## α-cristobalite SiO₂ (101) with silanol number αOH = 4.9 nm⁻² (single silanols), surface O atom (bonded to H and Si, and to Hf of the adsorbate; level with the adsorbate-free surface's top heavy atom) beside the adsorbed product of the step Hf-O-H* + Zr(NMe2)4 → Hf-O-Zr(NMe2)3* + HNMe2 (earlier: HfCl4 binds at O-H and loses Cl as HCl, then H2O replaces the grafted group's Cl with OH, releasing HCl (three times)), surface coverage 0.61 nm⁻²
PBEsol ΔSCF on r2SCAN+rVV10 geometries results
remark: its lab check passed, but had no case like this; the product may have lower forms
core-level O 1s binding energy (from the vacuum level of the adsorbate-free surface, calibrated to one measured line): 539.31 eV
core-level O 1s binding-energy shift (relative to the substrate's own line): 1.37 eV

## OH-terminated amorphous HfO₂ (6.7 OH nm⁻²), surface O atom (bonded to Hf, and to W of the adsorbate; 0.9 Å below the adsorbate-free surface's top heavy atom) beside intact adsorbed WF6, surface coverage 0.84 nm⁻²
HSE06 ΔSCF on r2SCAN+rVV10 geometries results
remark: its lab check passed, but had no case like this; one small patch, and a learned potential made the glass; partly dissociated, with a bond stretched by over 18%; a bond of the surface opens
core-level O 1s binding energy (from the vacuum level of the adsorbate-free surface, calibrated to one measured line): 536.03 eV
core-level O 1s binding-energy shift (relative to the substrate's own line): 1.68 eV

## hydroxylated α-Al₂O₃(0001) surface with 15.3 bridging OH groups per nm², surface O atom (bonded to 2 Al, and to Si of the adsorbate; accepting an H bond from O; level with the adsorbate-free surface's top heavy atom) beside the adsorbed product of the step O-H* + Si2Cl6 → O-Si(SiCl3)Cl2* + HCl (SiCl3 = trichlorosilyl), surface coverage 0.73 nm⁻²
r2SCAN ΔSCF on r2SCAN+rVV10 geometries results
remark: its lab check passed, but had no case like this; the product may have lower forms
core-level O 1s binding energy (from the vacuum level of the adsorbate-free surface, calibrated to one measured line): 534.51 eV
core-level O 1s binding-energy shift (relative to the substrate's own line): 0.27 eV
initial-state part of the O 1s shift (relative to the substrate's own line): 0.14 eV
final-state (screening) part of the O 1s shift (relative to the substrate's own line): 0.13 eV